Simulation summary

| Compound | Space group | Case | Functional | Remark | Result |
|---|---|---|---|---|---|
| amorphous In-Ga-Zn oxide (In:Ga:Zn = 5:1:3) | - | O atom (bonded to 1 In, 1 Ga and 2 Zn; 3.91 Å from the defect) at interstitial H (charge +1; as a hydroxyl; nearest metals Zn at 2.2 Å, Ga at 2.4 Å, In at 2.5 Å, In at 2.8 Å and In at 2.9 Å) | DFT (r2SCAN) | not checked against measurements; a learned potential made the glass; without the cell's charged background, about 0.2 eV higher per unit of positive charge; with the core hole its sign may differ | initial-state ΔBE(O 1s) vs. the O mean in the defect-free film 0.10 eV; initial-state contribution to the O 1s binding energy shift, referenced to the same atom with no defect present 0.05 eV |
| short-circuited Ru(0001)/Pca2_1-Hf0.5Zr0.5O2(111)/Ru(0001) heterostructure | - | 4 cation planes thick, ordered alloy, hcp Ru strained to fit the film, abrupt single-domain model, polarization counted from cubic fluorite, at the interface that the polarization points toward | r²SCAN+rVV10 | not checked against measurements | areal density of contacts between hafnium in the film and ruthenium in the electrode 13.3 per nm²; shortest Hf(film)–Ru(electrode) distance 2.98 angstrom; mean contact distance between the film's hafnium and the electrode's ruthenium atoms 3.29 angstrom |
| interstitial C near the interface of SiO2 on the polar faces of 4H-SiC | - | 0.6 Å into the amorphous SiO2 from interface 2, the C face, (000-1), of 4H-SiC against SiO2, bonded to 1 C + 2 O at charge +2, bonded to 1 C + 1 H + 1 O + 1 Si at charge -2 | hybrid DFT (HSE06) | one site in one model; one charge is only metastable; includes a wider rearrangement of the stack; the defect moves or rebonds away from this site; this method missed its lab check; includes rebonding | Franck–Condon level for -2 → -1 above the valence band top of 4H-SiC 1.79 eV; E(q = -1, geometry of q = -2) − E(q = -1, relaxed geometry) 1.88 eV; ΔQ between the relaxed geometries of charge states -1 and -2 5.8 amu^½ Å |
| BH3 on the (101) face of low-cristobalite SiO2 bearing 4.9 single silanol groups per nm² | - | adsorbed as the whole molecule, 0.61 per square nanometre | r²SCAN+rVV10 | this method missed its lab check | adsorption energy E_ads, with ½ E(B2H6) as the adsorbate reference 0.15 eV |
| bare Co(0001) | - | band of the rock of CH3 bonded to C (mixed with the C-C stretch of CH3 bonded to C; one mode per cell) at the reacting site after the step EtSH → SEt* + H* (EtSH dissociates at a bond to H), 0.8 nm² cell | DFT (PBEsol) | such values missed their lab check in r2SCAN+rVV10; the product may have lower forms | ν̃_harm 936 cm-1 |
| borophosphosilicate glass with three B and two P to 14 Si (modelled as Si28B6P4O75) | - | reaction Si-O + HF → Si-F + H-O of one molecule with one Si-O bond, at one 1.6 Å bond picked for a low transition state, with the attacked Si bonded to 4 O, and the leaving O to 2 Si at an angle of 138° to the bond | transition-state theory on r²SCAN+rVV10 | not checked against measurements; the glass is a bond-switching model; may be several orders of magnitude too high; the highest of 2 saddles; no tunnelling or back reaction | base-10 logarithm of the unimolecular rate constant in s⁻¹ for reaction of the pre-reactive complex at 25 °C -0.5; log10 of the number of reactions per bond per second at 25 °C when equilibrated with the gas at 1 bar -2.0 |
| surface reaction MoO(NH3)Cl(ads) → MoOCl(ads) + NH3(ads) on Mo/N-terminated β-Mo2N(001) | - | - | RPBE//rev-vdW-DF2 | - | activation barrier relative to the adsorbed reactant 0.62 eV |
| dissociative electron capture by gaseous MnOCl to give MnCl + O⁻ | - | - | PBE0-D3(BJ)//ωB97X-D3(BJ) | not checked against measurements | Eth (thermochemical, 0 K) 2.57 eV |
| layered hexagonal (held flat) ZnO with Mg on 16.7% of the cation sites | - | stress-free, one quasi-random Zn40Mg8O48 cell | DFT (PBEsol) | not checked against measurements | a lattice parameter 3.427 angstrom; unit-cell dimension along the c axis 4.424 angstrom |
| Mg-substituted m-phase Hf0.5Zr0.5O2 (P21/c) with a Mg cation fraction of 6.25% and a compensating O-vacancy fraction of 3.12% | - | on a (001) polar-phase template at 0% epitaxial strain, in its own energetically favored orientation, one Hf15Zr15Mg2O62 quasirandom configuration | DFT (r2SCAN) | not checked against measurements | ⟨ε^S⟩, static relative permittivity 18.0; ε⊥ at constant strain (long axis ∥ film normal, twofold axis in the film plane) 15.7; average high-frequency dielectric constant ε∞ 4.57; ε_min^S (static, smallest principal value) 15.5; intermediate principal static dielectric constant at constant strain 19.1; highest principal component of the static clamped-strain permittivity 19.4 |
| (2×2) phase of fcc-site O on Ir(111) at 1/4 ML coverage | - | surface Ir atom (bonded to O and 9 Ir; 1.2 Å below the surface's top heavy atom; one of 12 alike) | RPBE ΔSCF on r²SCAN+rVV10 geometries | - | Fermi-referenced Ir 4f7/2 XPS binding energy calibrated to a single measured peak 60.70 eV; ΔBE(Ir 4f7/2) vs. the substrate peak -0.10 eV |
| wurtzite Al0.67Sc0.33N with B on 8.33% of the cation sites | - | (0001) film at +3% biaxial strain, one quasi-random Al28Sc16B4N48 cell | HSE06 on r²SCAN+rVV10 geometries | this method missed its lab check | theoretical band-gap energy (counting any defect levels) 3.31 eV |
| wet-etch reaction in which aqueous H3O⁺ hydrolyzes the Si-O bond of Si(OH)3-OPO(OH)2 (a molecular model of phosphosilicate glass) | - | 3 additional explicit water molecules, 1 M etchant, associative mechanism | r²SCAN-D4/SMD//B3LYP-D4 | this method missed its lab check; probably too high, as the hydronium must stay beside the bond | free energy of the pre-reaction complex with respect to the isolated reactants at 25 °C -0.3 kJ mol⁻¹; G_rel of the 1st intermediate (adduct, T = 25 °C, referenced to separated reactants) 32.4 kJ mol⁻¹; ΔG(separated reactants → adduct Int2) at 25 °C 42.9 kJ mol⁻¹; product-complex free energy at 25 °C, referenced to the free reactants 4.8 kJ mol⁻¹ |
| MeOH adsorbed on bare α-MoO3(010) | - | adsorbed as the whole molecule, 0.77 per square nanometre | r²SCAN+rVV10 | - | Bader charge on the adsorbate (net, positive for electron loss) 0.02 e; adsorption-induced vacuum level shift -0.40 eV |
| clean Mo(110) surface | - | reaction Mo(PhEt)2 → Mo(PhEt)* + PhEt* (Mo(PhEt)2 = bis(ethylbenzene)molybdenum) at a full inhibitor layer of acetylacetone (enol) (bound by Hacac → C5H7O2* + ½ H2; 3.3 per nm²), cell footprint 1.54 nm², gas pressure set to 10 Pa | transition-state theory on r²SCAN+rVV10 | not checked against measurements; a structure isn't fully relaxed; from a constrained structure, not a true saddle; its electronic state is in doubt; the inhibitors move aside, over an unknown barrier; with estimated vibrations | base-10 logarithm of the Arrhenius A factor for reaction from the adsorbed precursor state in s⁻¹ at 250 °C 13.7; log10 of the surface reaction rate constant relative to the adsorbed state, k in s⁻¹, T = 250 °C -70.2 |
| splitting of adsorbed Ta(NH)F2 into adsorbed Ta(NH)F and one fluorine adatom on the nitrogen-terminated (10-11) plane of epsilon-phase TaN | - | - | r²SCAN+rVV10//rev-vdW-DF2 | the same calculation in rev-vdW-DF2 missed its lab check; an earlier saddle may be higher | activation barrier relative to the adsorbed reactant 0.78 eV |
| gas-phase dissociative electron attachment e⁻ + GaH2Ph → GaHPh⁻ + H | - | - | r²SCAN-D4//ωB97X-D3(BJ) | not checked against measurements | Eth (thermochemical, 0 K) 2.10 eV |
| gas-phase reaction LaCl2(NEtMe) → LaCl2 + NEtMe | - | - | a collision-limit estimate on ωB97M(2)//PBE0-D3(BJ) | not checked against measurements | log10 of an upper bound on the high-pressure rate constant in s⁻¹ at 200 °C -21.6; log10 of an upper bound on the high-pressure rate constant in s⁻¹ at 300 °C -14.5; log10 of an upper bound on the high-pressure rate constant in s⁻¹ at 400 °C -9.4 |
| Ga(iPr)3 adsorbed on bare Cu(111) | - | adsorbed as the whole molecule, 0.67 per square nanometre | vdW-DF2 | the same calculation in r2SCAN+rVV10 missed its lab check; at best metastable, as a reacted form is lower in r2SCAN+rVV10 | E_slab+ads − E_slab − E_ads,free -0.73 eV |
| clean Ru(0001) surface | - | I atom (bonded to H, and to Ru of the surface) of intact adsorbed HI, 0.99 nm⁻² coverage | r²SCAN+rVV10 | at best metastable, as a reacted form is lower | bond distance R(I–H) 1.65 angstrom; I(adsorbate)-Ru(surface) bond distance 2.67 angstrom; vertical position with respect to the top non-H surface atom prior to adsorption 2.7 angstrom |
| isolated neutral As–Kr diatomic system | - | pair energy minus the sum of the isolated-atom energies, lowest state found | scalar-relativistic MP2 | not checked against measurements | interaction energy at a separation of 3.25 Å 0.122 eV; interaction energy at a separation of 3.5 Å 0.038 eV; interaction energy at a separation of 3.75 Å 0.003 eV |
| amorphous HfO2 with 6.7 OH/nm² | - | HfI4 adsorbed on a full inhibitor layer of (dimethylamino)trimethylsilane (bound by SiMe3(NMe2) + H* → SiC3H9* + C2H7N; 2.5 per nm²), supercell area of 1.19 nm² | transition-state theory on optB88-vdW//r²SCAN+rVV10 | not checked against measurements; one patch of a glass that a learned potential made; with estimated vibrations | activation energy for molecular desorption from the Arrhenius equation at 250 °C 0.93 eV; log10 k_des (k_des in s⁻¹) for desorption of the intact molecule at 150 °C 7.8; log10 k_des (k_des in s⁻¹) for desorption of the intact molecule at 250 °C 9.9; log10 k_des (k_des in s⁻¹) for desorption of the intact molecule at 350 °C 11.4 |
| TS of the addition channel leading to V(NH2NH)(OH)Cl3 in the gas-phase reaction of VOCl3 with N2H4 | - | via the spin-singlet route | ωB97X-D3(BJ) | - | H-N distance (breaking bond) 1.29 angstrom; H-N Mayer bond order (breaking bond) 0.38; interatomic distance R(V-N) of the incipient bond 2.06 angstrom; Mayer bond order between the bond-forming V and N atoms 1.31; interatomic distance R(H-O) of the incipient bond 1.19 angstrom; Mayer bond order between the bond-forming H and O atoms 0.50 |
| In-Zn-O in the amorphous phase (In:Zn at. ratio 1:2) | - | O atom (bonded to 1 In and 2 Zn; 1.80 Å from the defect) at interstitial H (charge +1; as a hydroxyl; nearest metals Zn at 2.3 Å, In at 2.6 Å, In at 2.8 Å, In at 2.9 Å and Zn at 3.2 Å) | DFT (r2SCAN) | such values missed their lab check; a learned potential made the glass | oxygen-17 quadrupolar coupling C_Q 4.11 MHz; asymmetry parameter of the nuclear quadrupole interaction 0.43 |
| m-ZrO2(-111) hydroxylated with 4.5 bridging OH nm⁻² | - | reaction C4H10O3P* + H2O → BuPO3H2 + OH* at a full inhibitor layer of butylphosphonic acid (bound by BuPO3H2 + OH* → PC4H10O3* + H2O; 4.5 per nm²), supercell area of 1.33 nm² | optB88-vdW//r²SCAN+rVV10 | r2SCAN+rVV10 missed its lab check on layers' densities and losses; a higher saddle may lie on the way; the reference surface relaxed to a lower form | transition-state energy relative to the adsorbed state 0.78 eV; ETS − E(separated reactants) 0.34 eV |
| Hf1 O4 Si1 | I41/amd | oxygen divacancy (VO–VO), charge +1, spin 1/2, about C2v symmetry, nucleus: O with 1 Si at 1.63 Å and 2 Hf at 2.14 to 2.22 Å, 3.51 Å from the atom with the most spin, mean of 4 alike | DD-PBE0 on HSE06 geometries | - | ¹⁷O hyperfine coupling (Axx + Ayy + Azz)/3 -4.17 MHz; anisotropic ¹⁷O hyperfine coupling constant b (A∥ = a + 2b) -1.64 MHz; ¹⁷O nuclear quadrupole coupling e²Qq/h -2.54 MHz; local spin population from Voronoi analysis 0.020 electrons |
| AlEt3 adsorbed on β-Si3N4(0001) with 6.0 F and 6.0 NH per nm² | - | coverage 0.67 per nm², reacted: split into AlC4H10F (with F from the surface, on F) and C2H5 (on Si), 1 Al-C bond opened | r²SCAN+rVV10 | not checked against measurements; counts from the monomer, though the vapour can be largely dimers; other products may be lower | reactive chemisorption energy, gas-phase reference (negative = exothermic) -1.29 eV |
| OH-covered Cu2O(100) (5.6 bridging OH per nm²), a model for native Cu oxide | - | reaction Ru(acac)2(CO)2 → Ru(acac)2(CO)* + CO (Ru(acac)2(CO)2 = bis(acetylacetonato)dicarbonylruthenium), cell footprint 1.43 nm², gas pressure set to 10 Pa | transition-state theory on HSE06-D3(BJ)//r²SCAN+rVV10 | r2SCAN+rVV10 missed its lab check on sticking probabilities; with estimated vibrations | log10 of the net turnover frequency in s⁻¹ at 150 °C, neglecting competing reactions -10.4; log10 of the net turnover frequency in s⁻¹ at 250 °C, neglecting competing reactions -9.1; log10 of the net turnover frequency in s⁻¹ at 350 °C, neglecting competing reactions -8.3; log10 of the net turnover frequency in s⁻¹ at 450 °C, neglecting competing reactions -7.6 |
| clean W(110) surface | - | MoF6 adsorbed, supercell area of 1.13 nm² | rev-vdW-DF2//r²SCAN+rVV10 | this method missed its lab check on desorption | molecular E_ads, negative for exothermic adsorption -2.59 eV |
| hydroxylated α-Al2O3(0001) slab bearing 15.3 bridging OH per square nanometer of surface | - | band of the O-H stretch of hydrogen-bonded OH bonded to two Al (the 2nd highest in wavenumber of 3 such; 3 modes per cell) at the reacting site after the step O-H* + MoF6 → O-MoF5* + HF, simulation cell of 1.4 nm² | r²SCAN+rVV10 | such values missed their lab check in r2SCAN+rVV10; the product may have lower forms | minimum harmonic wavenumber among the band's modes 3759 cm-1; harmonic vibrational frequency of the band's highest mode 3786 cm-1 |
| 3C-SiC | F-43m | H on C's site | DFT (r2SCAN) | - | nearest-neighbour H–Si distance, charge state +3 1.95 angstrom; H off-site displacement, q = +3 0.21 angstrom |
| free-standing (-101) slab of monoclinic (P21/c) Hf0.5Zr0.5O2 with 8 cation layers | - | Hf and Zr on alternating planes, each surface covered with 3 HCl per 35 Å² cell | one-shot HSE06 on r²SCAN+rVV10 orbitals and geometries | not checked against measurements; sensitive to the arrangement of H; the k-mesh can miss a band edge | electron affinity from the bulk CBM, averaged over both surfaces 3.73 eV |